PBEsol predicts that CoNiSi₄ (R3̄m) has a shear modulus of 81 GPa and a Young's modulus of 213 GPa.
r2SCAN+rVV10 gives Al₂SZr₄ (C2/m) a shear modulus of 58 GPa and a Young's modulus of 150 GPa.
r2SCAN+rVV10 gives As₃Sn₄ (R3m) a shear modulus of 26 GPa and a Young's modulus of 65 GPa.
r²SCAN predicts that AcSe₃Si (P2₁/c) has a shear modulus of 20 GPa and a Young's modulus of 51 GPa.
r²SCAN predicts that Gd₅O₁₂Y₃ (I2₁2₁2₁) has a shear modulus of 61 GPa and a Young's modulus of 161 GPa.
r²SCAN gives strontium digermanide (SrGe₂) (I4₁/amd) (non-spin-polarized) a shear modulus of 24.9 GPa and a Young's modulus of 63.7 GPa.
r²SCAN predicts that indium oxyhydroxide (InO(OH)) (Pmn2₁) has a shear modulus of 67 GPa and a Young's modulus of 173 GPa.
r2SCAN+U predicts that MnNd₄Ni₃O₁₂ (P1̄) has a shear modulus of 83 GPa and a Young's modulus of 214 GPa.
r²SCAN gives 9R-barium germanate a shear modulus of 75 GPa and a Young's modulus of 189 GPa.
r²SCAN predicts that SbSc₅Se₄ (R3̄m) has a shear modulus of 46 GPa and a Young's modulus of 117 GPa.
r²SCAN gives Cu₂SSiTe₂ (Cmc2₁) a shear modulus of 30 GPa and a Young's modulus of 79 GPa.
r²SCAN gives Rb3Tl3Bi2 (Cmcm) a shear modulus of 6 GPa and a Young's modulus of 17 GPa.
r²SCAN gives CoMgZn (Imma) a shear modulus of 55 GPa and a Young's modulus of 139 GPa.
r²SCAN gives Fe₃Pd₈ (C2/m) a shear modulus of 60 GPa and a Young's modulus of 163 GPa.
r²SCAN predicts that NNi₂Pr₆ (P2₁/c) has a shear modulus of 20 GPa and a Young's modulus of 53 GPa.
r2SCAN+rVV10 predicts that CuHf₄N₃ (R3̄m) has a shear modulus of 120 GPa and a Young's modulus of 304 GPa.
r2SCAN+U gives Li₄Mn₃O₁₆Ti₅ (Cm) a shear modulus of 69 GPa and a Young's modulus of 178 GPa.
r2SCAN+rVV10 gives F₆GeKLi (P312) a shear modulus of 17 GPa and a Young's modulus of 44 GPa.
r²SCAN predicts that Cu₂HgO₂ (P4₃2₁2) has a shear modulus of 13 GPa and a Young's modulus of 38 GPa.
r²SCAN gives DyAlO3 (Pnma) a shear modulus of 127 GPa and a Young's modulus of 317 GPa.
r²SCAN predicts that MnTi₃ (Immm) has a shear modulus of 74 GPa and a Young's modulus of 190 GPa.
r²SCAN predicts that Y2AgHg (Fm-3m) has a shear modulus of 29 GPa and a Young's modulus of 77 GPa.
r2SCAN+D4 predicts that AlZn (R3̄m) has a shear modulus of 31 GPa and a Young's modulus of 85 GPa.
r²SCAN predicts that FeSi₂Y₂ (C2/m) has a shear modulus of 68 GPa and a Young's modulus of 163 GPa.
PBEsol gives HfN₃Sc₂ (Immm) a shear modulus of 183 GPa and a Young's modulus of 438 GPa.
r²SCAN gives Bi₂K₄O₅ (P1̄) a shear modulus of 17 GPa and a Young's modulus of 43 GPa.
r²SCAN gives PmS2 (P21/c) a shear modulus of 45 GPa and a Young's modulus of 113 GPa.
r²SCAN gives Fe₂Pd₅ (I4/mmm) a shear modulus of 63 GPa and a Young's modulus of 169 GPa.
r²SCAN gives La3RhSe2 (I4/mmm) a shear modulus of 31 GPa and a Young's modulus of 81 GPa.
r2SCAN+rVV10 gives CrVO4-type indium phosphate a shear modulus of 59 GPa and a Young's modulus of 148 GPa.
r²SCAN predicts that Ga3AlN4 (Pm) has a shear modulus of 118 GPa and a Young's modulus of 296 GPa.
r2SCAN+rVV10 gives Cu₂GeSeTe₃Zn (Cm) a shear modulus of 27 GPa and a Young's modulus of 71 GPa.